{"formula": "Si(100)-(2×1) with two Cl per dimer, one on each dimer atom", "case": "reaction SnCl4 → SnCl3* + Cl* (opening one of the surface's Si-Si bonds), 1.18 nm² cell", "xc": "optB88-vdW//r²SCAN+rVV10", "remark": "r2SCAN+rVV10 missed its lab check on barriers; a lower path may exist; its electronic state is in doubt", "activation barrier (from the adsorbed state) [eV]": 2.02, "transition-state energy (relative to the separated reactants) [eV]": 1.58}
{"formula": "amorphous SiO2 with 4.1 OH/nm²", "case": "reaction O-H* + AlMe2(OiPr) → O-AlMe(OiPr)* + CH4 (AlMe2(OiPr) = isopropoxodimethylaluminium), 1.45 nm² cell", "xc": "optB88-vdW//r²SCAN+rVV10", "remark": "r2SCAN+rVV10 missed its lab check on barriers; one patch of a glass that a learned potential made; the adsorbed and transition states count from slightly different forms of the surface; the slab has a lower form", "activation barrier (from the adsorbed state) [eV]": 0.79}